Calculated properties

Ga₇AlTe₃Se₅ in P3m1
functional: rVV10
Hill shear modulus: 15.86 GPa
Young's modulus (Voigt–Reuss–Hill average): 40.27 GPa
elastic tensor component C11: 75.76 GPa
elastic tensor component C12: 20.55 GPa
elastic tensor component C13: 13.04 GPa

rhombohedral BTO
functional: SevenNet-l3i5 (machine-learned potential)
Hill shear modulus: 36.63 GPa
Young's modulus (Voigt–Reuss–Hill average): 97.31 GPa
elastic tensor component C11: 214.1 GPa
elastic tensor component C12: 63.48 GPa
elastic tensor component C13: 27.24 GPa
elastic tensor component C33: 192.5 GPa
measured: BaTiO3 (P4mm): Young's modulus 110 GPa (ceramic, poled); BaTiO3 (tetragonal, P4mm): shear modulus 67 GPa (polycrystal, 293 K, isotropic average from single-crystal data)

Mn₈Co in I4/mmm
functional: PET-OMat-S (machine-learned potential)
remark: not the ground state
Hill shear modulus: 81.61 GPa
Young's modulus (Voigt–Reuss–Hill average): 191.8 GPa
elastic tensor component C11: 241.1 GPa
elastic tensor component C12: -26.16 GPa
elastic tensor component C13: 74.77 GPa
elastic tensor component C33: 157.1 GPa

Hf₄IrAuSi₄ in P4/m
functional: MACE-MPA-0 (machine-learned potential)
Hill shear modulus: 80.80 GPa
Young's modulus (Voigt–Reuss–Hill average): 207.0 GPa
highest zone-center phonon frequency of the computed cell: 375.0 cm^-1
E_mix (ref. Hf₂IrSi₂ and Hf₂AuSi₂, both P4/mbm): -10.89 meV per atom
ν_VRH: 0.281
vL (polycrystal): 4.652 km s⁻¹